{"compound": "double perovskite LiLa2RuO6", "method": "Meep, on r2SCAN with the gap of HSE06", "extinction ratio of the wire-grid polariser at a wavelength of 365 nm [dB]": 3.0, "wire-grid transmittance T at λ = 365 nm [%]": 90}
{"compound": "HfMnSi", "space_group": "#62", "method": "Meep, on r2SCAN", "extinction ratio of the wire-grid polariser at a wavelength of 365 nm [dB]": 27.7, "wire-grid transmittance T at λ = 365 nm [%]": 65}
{"compound": "Bi5Cu4S10", "space_group": "#12", "method": "Meep, on r2SCAN", "extinction ratio of the wire-grid polariser at a wavelength of 365 nm [dB]": 34.6, "wire-grid transmittance T at λ = 365 nm [%]": 64}
{"compound": "YNiCuSi2", "space_group": "#119", "method": "Meep, on r2SCAN", "extinction ratio of the wire-grid polariser at a wavelength of 365 nm [dB]": 28.6, "wire-grid transmittance T at λ = 365 nm [%]": 65}
{"compound": "Sr2Pd4Sn3", "space_group": "#64", "method": "Meep, on r2SCAN", "extinction ratio of the wire-grid polariser at a wavelength of 365 nm [dB]": 16.9, "wire-grid transmittance T at λ = 365 nm [%]": 62}
{"compound": "G-phase Nb6Co16Ge7", "method": "Meep, on r2SCAN", "extinction ratio of the wire-grid polariser at a wavelength of 365 nm [dB]": 31.3, "wire-grid transmittance T at λ = 365 nm [%]": 66}
{"compound": "TaAs6O12", "space_group": "#148", "method": "Meep, on r2SCAN", "extinction ratio of the wire-grid polariser at a wavelength of 365 nm [dB]": 0.4, "wire-grid transmittance T at λ = 365 nm [%]": 95}
{"compound": "anti-K2NiF4-type Ca4Bi2O", "method": "Meep, on r2SCAN+rVV10 with the gap of HSE06", "extinction ratio of the wire-grid polariser at a wavelength of 365 nm [dB]": 31.0, "wire-grid transmittance T at λ = 365 nm [%]": 64}